Calculated properties

Task: estimate the r2SCAN+D3(BJ)-ATM result for substitutional Zn on the Al site (Zn$_{\mathrm{Al}}$) (site 1 of 2) in orthorhombic dialuminium titanium pentaoxide (Al$_2$TiO$_5$) (Cmc2$_1$) (on 1 of 12 sublattice sites) (remark: doubtful: the cell isn't fully relaxed).
Answer: M$_{tot}$ per cell 1 μ_B and largest on-site spin moment 0.222 μ_B

Q: What does PBEsol give for Mo substituting for Zn in LiNbO3-type ZnTiO3 (R3c) (1 in 8)?
A: The M$_{tot}$ per cell is 2 μ_B.

Q: What does mBEEF give for substitutional Sn on the Sb site (Sn$_{\mathrm{Sb}}$) in hexagonal Ba$_3$Sb$_2$P (P-62m) (8.33% Sn substitution)?
A: The M$_{tot}$ per cell is 0.998 μ_B and the largest on-site spin moment is 0.237 μ_B.

Q: What does HSE06 give for substitutional Sn on the Al site (Sn$_{\mathrm{Al}}$) in tetragonal MoPd$_6$Al (P4/mmm) (on 1 of 4 sublattice sites) (remark: doubtful)?
A: The M$_{tot}$ per cell is 6.402 μ_B.

Q: What does WC give for a neutral As-site vacancy (V$_{\mathrm{As}}$) (site 8 of 8) in monoclinic ordered Ga$_{0.875}$Al$_{0.125}$As (Cm) (supercell of 48 atoms) (remark: doubtful)?
A: The M$_{tot}$ per cell is 0.372 μ_B and the largest on-site spin moment is 0.034 μ_B.

Task: estimate the rVV10 result for P substituting for S (site 1 of 7) in Hf3ZrS7Se (P3m1) (1 in 28) (remark: doubtful).
Answer: M$_{tot}$ per cell 0.099 μ_B and largest on-site spin moment 0.023 μ_B

Q: What does r2SCAN+D3(BJ)-ATM give for substitutional S on the Br site (S$_{\mathrm{Br}}$) in a sheet of rhodium bromide (RhBr$_3$) (on 1 of 24 sublattice sites)?
A: The M$_{tot}$ per cell is 1 μ_B and the largest on-site spin moment is 0.443 μ_B.

Task: estimate the r²SCAN result for substitutional O on the N site (O$_{\mathrm{N}}$) (next to 5 Al and 1 Ga) in tetragonal GaAl$_2$N$_3$ (P4/nmm) (on 1 of 24 sublattice sites) (remark: doubtful).
Answer: M$_{tot}$ per cell 0.125 μ_B and largest on-site spin moment 0.018 μ_B

Q: What does PBEsol give for substitutional Ge on the O site (Ge$_{\mathrm{O}}$) in rock-salt burnt lime (Fm-3m) (on 1 of 27 sublattice sites)?
A: The M$_{tot}$ per cell is 2 μ_B and the largest on-site spin moment is 0.793 μ_B.

Task: estimate the DD-r2SCANH result for substitutional Fe on the Mn site (Fe$_{\mathrm{Mn}}$) in orthorhombic Cu$_2$MnZrS$_4$ (Fmm2) (on 1 of 4 sublattice sites).
Answer: M$_{tot}$ per cell 1 μ_B and largest on-site spin moment 4.225 μ_B

Task: estimate the PBEsol result for Au substituting for Mg in MgCoF5 (C2/c) (1 in 8) (remark: not the ground state).
Answer: M$_{tot}$ per cell 31 μ_B and largest on-site spin moment 3.044 μ_B

Q: What does r²SCAN give for a neutral Ge-site vacancy (V$_{\mathrm{Ge}}$) (next to 3 Ge and 1 Si) in trigonal Ge$_2$Si (P-3m1) (supercell of 24 atoms)?
A: The M$_{tot}$ per cell is 0.000 μ_B and the largest on-site spin moment is 0.074 μ_B.

Q: What does LDA give for a neutral La-on-Tl antisite defect (site 1 of 2) in LaScTl2Se4 (P2/m, No. 10) (32-site supercell) (remark: doubtful)?
A: The M$_{tot}$ per cell is 0.000 μ_B.

Q: What does PBEsol give for a neutral Cd-site vacancy (V$_{\mathrm{Cd}}$) in orthorhombic CsK$_2$CdF$_5$ (Immm) (supercell of 36 atoms)?
A: The M$_{tot}$ per cell is 2 μ_B and the largest on-site spin moment is 0.204 μ_B.

Task: estimate the r²SCAN result for neutral antisite Ag on the Ti sublattice (Ag$_{\mathrm{Ti}}$) in cubic Ag$_3$InTiSe$_4$ (P-43m) (supercell of 36 atoms).
Answer: M$_{tot}$ per cell 3 μ_B and largest on-site spin moment 0.201 μ_B

Q: What does TASK give for Nb substituting for Cr in RbGaCr2O8 (C2/m) (1 in 6)?
A: The M$_{tot}$ per cell is 0.996 μ_B and the largest on-site spin moment is 0.751 μ_B.